1. Ir(111)-(2×2) with 0.25 ML of O in fcc sites, surface Ir atom (bonded to 9 Ir, and to Cl of the adsorbate; 1.2 Å below the adsorbate-free surface's top heavy atom; one of 3 alike) beside reacted SiCl4 (split into Cl3Si (on Ir and O) and Cl (on Ir)), coverage 0.98 per nm²: r2SCAN on r2SCAN+rVV10 geometries (remark: other products may be lower) ground-state Bader charge of Ir 0.08 e, Q_Bader of Ir (final state, incl. core-hole charge) -0.08 e, range of initial-state Ir 4f7/2 core-level shifts among like atoms (max − min) 0.18 eV